NiBi2O6(001) surface in P42/mnm, 4.9 Å thick film by PBEsol+SOC => net moment 0.23 μB per atom
TiCo3(0001) surface in P63/mmc, 14.4 Å thick film by r²SCAN (remark: doubtful) => computed band gap 0.00 eV
Sc3Ru2In3 in P-62m by r²SCAN => lattice constant a 7.440 Å, lattice constant c 3.282 Å
RuPt4Pd in P4/mmm by PET-OMat-S (machine-learned potential) => energy of formation -0.03 eV per atom
VZn5Pt3 in Imm2 by HSE => energy of formation -0.54 eV per atom
CoIrCu4In6 in C2/m by GGA-PBEsol => volume 16.0 Å³ per atom
MnFe8 in I4/mmm by GGA-PBEsol => volume 10.8 Å³ per atom
Ca2LaAu2, (101) film, about 8 Å thick, orientation given in the ordered crystal's axes, with barium in place of the outermost calcium by HSE12s (remark: doubtful: this k-mesh is coarse for a metal) => work function 2.53 eV
MgPb5Cu4In4 in C2/m by GGA-PBEsol => density 9.355 g/cm³, mean distance to the nearest neighbour 2.934 Å, lattice constant a 6.553 Å, lattice constant b 6.362 Å, lattice constant c 15.19 Å, β of the conventional cell 96.21 °
Rh3S8 in R-3, neutral S interstitial, 33-atom cell, Rh-rich by GGA-PBEsol => defect formation energy 3.52 eV
CsAgCdTe2(100) surface in I-4m2, 6.8 Å thick film by HSE => surface energy 0.31 J/m²
Y3AuZn2Al3 in P-62m by BEEF-vdW => energy of formation -0.56 eV per atom